Computed values

a free-standing (101) film of 8 cation layers cut from polar orthorhombic (Pca21) HfO2, polar axis c, with 1 × (O replaced by N on the positive face and O replaced by F on the negative face) per 36 Å² cell by r2SCAN+rVV10 (remark: not checked against measurements; the bare film is only metastable) -> energy change from the bare film (per pair of charges put on the faces, taking up HF and NH3 and giving off H2O, negative if favorable) -0.436 eV, ionisation energy change ΔIE from the bare film (bulk band-edge reference, two-face average) 0.45 eV
a free-standing (001) film of 6 cation layers cut from polar orthorhombic (Pca21) ZrO2, polar axis c, with 1 HCl taken up on each face per 27 Å² cell, faces named by its polarization as cut by LDA on r2SCAN+rVV10 geometries (remark: not checked against measurements; the film left that phase as it relaxed, and what it became depends on the search; rough, as the bare film leaves this phase) -> E_ads per HCl on the clean slab (negative if exothermic) -2.384 eV